Calculated properties

When a freestanding ZrO$_2$ membrane with (001) faces and 6 cation layers, derived from the antipolar orthorhombic Pbca polymorph (indexed on a 10.1 × 5.3 × 5.1 Å cell, bare, doped with 2 N for O and 1 O vacancy per 53 Å² cell, dopants in the second cation layer) is calculated with r²SCAN+rVV10 (remark: not checked against measurements; includes a lasting rearrangement of the host; includes a move of the O vacancy to the surface), the solution energy (taking up NH3 and giving off H2O) is 2.755 eV per N and the change on doping in the vacuum-level step (face near the dopants minus far face) is 0.71 eV.